Computed values

compound & method & work of interfacial separation [J/m²] & minimum atom–atom distance between film and substrate [angstrom] & dipole potential step across the interface [eV] \\
\hline
tetragonal SrMoO4 (001)/cubic LaN (100) interface & r²SCAN+rVV10 & 0.79 & 2.56 & 0.53 \\
cubic Ge (100)/tetragonal Sr2ZnN2 (001) interface & r²SCAN+rVV10 & 1.77 & 2.00 & 3.91 \\